DFT results

Pb3CdSn2Se6 [P1], Li substituting for Pb (site 1 of 3), 1 in 6
functional: DFT (r2SCAN)
ΔE_sub: -0.69 eV

Bi2O2Se [I4/mmm], Fe substituting for Bi, 1 in 10
functional: hybrid DFT (HSE06)
ΔE_sub: 0.06 eV

B2 Ba1 O6 V1 [R-3, no. 148], Be-for-B substitution (Be_B), 1/8 substitution
functional: DFT (PBEsol)
ΔE_sub: 0.31 eV

Mg1 Ni1 Sc2 [P4/mmm, no. 123], Pb-for-Mg substitution (Pb_Mg), 1/8 substitution
functional: r²SCAN+SOC
remark: doubtful: it includes the strain energy of another functional's geometry
ΔE_sub: -1.26 eV

B1 Pt2 Rh4 Sc2 [I4/mmm, no. 139], Cl-for-B substitution (Cl_B), 1/4 substitution
functional: DFT (PBEsol)
ΔE_sub: 4.51 eV

L21 NbRu2Al, Si-for-Al substitution (Si_Al), 1/8 substitution
functional: r²SCAN+rVV10+SOC
ΔE_sub: 0.54 eV

spinel Sc2ZnO4, Ga-for-Zn substitution (Ga_Zn), 1/4 substitution
functional: hybrid DFT (HSE06)
ΔE_sub: 1.61 eV

t-lanthanum vanadate, Sb-for-vanadium substitution (Sb_V), 1/6 substitution
functional: DFT (PBEsol)
remark: doubtful: two programs disagree under PBEsol
ΔE_sub: 4.98 eV

Hf1 Ni2 Si2 [I4/mmm, no. 139], Bi-for-Hf substitution (Bi_Hf), 1/5 substitution
functional: hybrid DFT (HSE06)
ΔE_sub: 4.41 eV

Cu1 Hf1 Se3 Tl1 [Cmcm, no. 63], Zn-for-Cu substitution (Zn_Cu), 1/6 substitution
functional: MACE-MPA-0 (machine-learned potential)
ΔE_sub: -0.52 eV

Ni3In [P63/mmc], Cu substituting for Ni, 1 in 18
functional: SOGGA
remark: doubtful: it includes the strain energy of another functional's geometry
ΔE_sub: 0.00 eV

C1 N1 Ta2 [P-3m1, no. 164], P-for-N substitution (P_N), 1/8 substitution
functional: PET-MAD-S 1.6 (machine-learned potential)
ΔE_sub: 1.54 eV

B1 In3 N4 [P-43m, no. 215], Ge-for-B substitution (Ge_B), 1/8 substitution
functional: DFT (r2SCAN)
ΔE_sub: 0.08 eV

palmierite-type strontium orthovanadate, Te-for-vanadium substitution (Te_V), 1/4 substitution
functional: DFT (r2SCAN)
remark: doubtful
ΔE_sub: 8.03 eV

Co1 Fe6 Pt1 [Pmmm, no. 47], Ag-for-Pt substitution (Ag_Pt), 1/4 substitution
functional: PET-OMat-S (machine-learned potential)
ΔE_sub: 1.66 eV

Co2 Cu1 Nb1 [Fm-3m, no. 225], Ni-for-Cu substitution (Ni_Cu), 1/8 substitution
functional: PET-OMat-S (machine-learned potential)
ΔE_sub: 0.04 eV

Pd4Zn2SnGe [P4/mmm], Cd substituting for Zn (8-fold site), 1 in 8
functional: DFT (PBEsol)
ΔE_sub: 0.51 eV

C3 Nb2 Ta3 Ti1 [P3m1, no. 156], W-for-Ta substitution (W_Ta) (site 1 of 3), 1/12 substitution
functional: hybrid DFT (HSE06)
ΔE_sub: 0.70 eV

Ga1 In5 P3 Sb3 [P3m1, no. 156], Sn-for-Sb substitution (Sn_Sb) (site 1 of 3), 1/9 substitution
functional: DFT (r2SCAN)
ΔE_sub: 0.87 eV

A15 Cr3Ge, As-for-Ge substitution (As_Ge), 1/8 substitution
functional: DFT-LDA
ΔE_sub: 0.01 eV

Al5 Co1 [P-3m1, no. 164], Pb-for-Al substitution (Pb_Al) (site 2 of 3), 1/20 substitution
functional: rVV10
ΔE_sub: 2.45 eV

ordered Mg0.5Cd0.5S [P-4m2, no. 115], Au-for-Mg substitution (Au_Mg), 1/8 substitution
functional: OFR2
remark: doubtful: it includes the strain energy of another functional's geometry
ΔE_sub: 4.09 eV

C1 N2 O2 Y2 [P63/mmc, no. 194], Si-for-C substitution (Si_C), 1/6 substitution
functional: DFT (r2SCAN)
ΔE_sub: 1.91 eV

Al4 Cu1 Mo1 [I4/mmm, no. 139], Cd-for-Al substitution (Cd_Al), 1/16 substitution
functional: DFT-LDA
remark: doubtful: it includes the strain energy of another functional's geometry
ΔE_sub: 0.83 eV

O5 Ta1 V1 [Pnma, no. 62], Br-for-O substitution (Br_O) (site 1 of 4), 1/20 substitution
functional: MS0
remark: doubtful: it includes the strain energy of another functional's geometry
ΔE_sub: 3.14 eV

As1 Sb4 Te7 [P-3m1, no. 164], P-for-As substitution (P_As), 1/4 substitution
functional: PET-OMAD-S (machine-learned potential)
remark: doubtful: it includes the strain energy of another functional's geometry
ΔE_sub: 0.47 eV

Al1 Br1 S1 [C2/m, no. 12], Ge-for-Al substitution (Ge_Al), 1/12 substitution
functional: SCAN+rVV10
remark: doubtful: it includes the strain energy of another functional's geometry
ΔE_sub: 3.29 eV

Al6N2P3As [Cm], Ga substituting for Al (site 6 of 6), 1 in 18
functional: PET-OMAD-S (machine-learned potential)
ΔE_sub: 0.69 eV

Bi1 Ca1 I1 O2 [Cmcm, no. 63], F-for-O substitution (F_O), 1/12 substitution
functional: DFT (PBEsol)
ΔE_sub: 0.36 eV

scheelite zirconium germanate, Ni-for-Ge substitution (Ni_Ge), 1/4 substitution
functional: r²SCAN+rVV10
ΔE_sub: 4.92 eV

In2Ga2PAs3 [P-4m2], Be substituting for Ga, 1 in 8
functional: PET-OMat-S+D3(BJ) (machine-learned potential)
ΔE_sub: 0.54 eV

Rh1 Y4 [I-42d, no. 122], Pd-for-Rh substitution (Pd_Rh), 1/6 substitution
functional: WC
remark: doubtful: it includes the strain energy of another functional's geometry
ΔE_sub: 0.29 eV